Computed values

1. the aqueous cleavage of the Si-N bond of Si(NH2)2(OH)-NHSiH3 (a cluster model of silicon nitride) by water (helped by ethylenediamine), 3 further explicit waters, etchant at 1 mol/L, associative path: ωB97M-V/C-PCM//B3LYP-D4 (remark: this method missed its lab check; the change with temperature is unreliable; ωB97M-V's Si-N barriers are far below those from measured etch rates) log10 of the Eyring rate per bond in s⁻¹ (80 °C, 1 mol/L of etchant) 0.4
2. indium(III) phosphide, Ga incorporated on the P sublattice, spin state with total moment 3 μB for defect charge +1 and 2 μB for defect charge 0: HISS (remark: the same atoms are lower as another defect; the spin is unsure; such values missed their lab check) vertical emission energy if radiative (electron capture at charge +1) 0.76 eV, vertical photoionization energy (electron release from charge 0) 1.40 eV, vertical emission energy if radiative (hole capture at charge 0) 0.33 eV, vertical photoionization energy (hole release from charge +1) 0.97 eV
3. a free-standing (001) film of 6 cation layers cut from polar orthorhombic (Pca21) ZrO2, polar axis c, with 2 NH3 taken up on each face per 27 Å² cell, faces named by its polarization as cut: one-shot HSE06 on r2SCAN+rVV10 orbitals and geometries (remark: not checked against measurements; the film left that phase as it relaxed, and what it became depends on the search; rough, as the bare film leaves this phase) energy change from the bare film (per NH3 taken up, negative if favorable) -0.694 eV
4. amorphous SiO2 with 4.1 OH per nm², reaction O-[C3H9Si]* + Ru(acac)3 → O-Ru(acac)2* + [C3H9Si]acac (Ru(acac)3 = tris(acetylacetonato)ruthenium) at a full inhibitor layer of (dimethylamino)trimethylsilane (bound by SiMe3(NMe2) + H* → SiC3H9* + C2H7N; 2.8 per nm²), less one molecule per cell,, 1.45 nm² cell: r2SCAN+rVV10 (remark: not checked against measurements; one patch of a glass that a learned potential made; the slab has a lower form) reaction energy (from the separated reactants to the adsorbed products) 0.72 eV, reaction energy (from the separated reactants to the separated products) 1.85 eV
5. gaseous GeMe2(NMe2)⁻, singlet, anion of: (dimethylamido)dimethylgermanium: ωB97X-D3(BJ) Hirshfeld charge on the Ge atom -0.06 e, least positive Hirshfeld charge on one methyl ligand -0.28 e, most positive Hirshfeld charge on one methyl ligand -0.27 e, Hirshfeld charge on the dimethylamido ligand -0.39 e
6. Ru2Al3 (I4/mmm), (110) top surface, current along [1-10], single crystal with fully diffuse surfaces: r2SCAN + a Boltzmann size-effect model (remark: not checked against measurements; its bulk resistivity comes from a calculation that missed its lab check) square-wire resistivity at 295 K (5 nm wide) 35.6 μΩ cm, square-wire resistivity at 295 K (10 nm wide) 21.0 μΩ cm, square-wire resistivity at 295 K (20 nm wide) 13.6 μΩ cm
7. (10-13) hexagonal vanadium disilicide surface (P6_222), outer planes as cut: V/Si2/Si/V2 at depths of 0.0/0.3/0.6/0.9 Å: optB88-vdW//rev-vdW-DF2 (remark: not checked against measurements) surface energy (at mid-range chemical potentials) 2.4 J/m2
8. monoclinic HfO2 (P21/c), Os on Hf's site, net spin 1 μB at charge -3 and 0 μB at charge -4, in a metastable form at charge -3: HISS (remark: one charge is never the lowest (negative U); such values missed their lab check) vertical emission energy if radiative (electron capture at charge -3) 0.45 eV, vertical photoionization energy (electron release from charge -4) 2.49 eV